Computed values

Within vdW-DF3-opt2, Ti3MoCu2 in P4/mmm is found to have a volume of 15 Å³ per atom.

Hf substituting for Sr (next to 2 Mg and 5 Zn) in Sr4MgZn3 in Pmm2 (1 in 16) was studied in DFT-PBEsol, where its density of states within about 0.4 eV of the Fermi energy equals 0.884 states/eV per atom.

Within MACE-MPA-0 (machine-learned potential), NbRu$_2$RhAl$_2$ in No. 99 is found to have an incompressibility of 211 GPa.

The (0001) surface plane of CaPd$_3$Au$_2$ in No. 166 (21.0-Å-thick slab) was studied in DFT-r2SCAN, where its γ$_{surf}$ equals 1.1 J m⁻².

Within vdW-DF2, the (11-20) surface plane of Ti$_2$GeN in No. 166 (9.0-Å-thick slab) (remark: doubtful: it includes the strain energy of another functional's geometry) is found to have a γ$_{surf}$ of 1.4 J m⁻².

Within DFT-HSE06, MoCoNi$_2$ in No. 139 is found to have a density of states within about 0.2 eV of the Fermi energy of 0.527 states/eV per atom and a Fermi-surface average of v$_F$ of 4.327 10⁵ m/s.

A (10-10) slab of GdLa$_2$O$_3$ (roughly 9 angstroms thick, using the ordered phase's crystallographic axes, outermost lanthanum atoms replaced by yttrium) was studied in HSEsol, where its calculated energy gap equals 0.0 eV.

Within DFT-r2SCAN, a substitutional As impurity at the Sn site (2-fold site) in CaSn$_2$O$_4$ in No. 74 (doped with 25% arsenic) is found to have a total spin magnetic moment of the cell of 1 Bohr magnetons and a largest atomic spin magnetic moment of 0.199 Bohr magnetons.

A (10-10) film of RuCoCu (about 9 Å thick, with Pd for the outermost Cu) was studied in DFT-r2SCAN, where its magnetization M equals 0.9 μB per atom.

The (100) surface of YbRu2Ge2 in I4/mmm (4.2 Å film) was studied in r2SCAN+SOC, where its work function Φ equals 4.4 eV.

The (110) surface of TiIrO4 in I41md (6.9 Å film) was studied in DFT (LDA), where its density of states within about 0.2 eV of the Fermi energy equals 0.635 states/eV per atom.

Within DFT-HSE06, neutral interstitial Li in Sc$_2$FeS$_4$ in No. 141 (28-atom cell, chemical potentials of the pure elements) (remark: doubtful: it includes the strain energy of another functional's geometry) is found to have a ΔE$_f$ of -0.7 eV.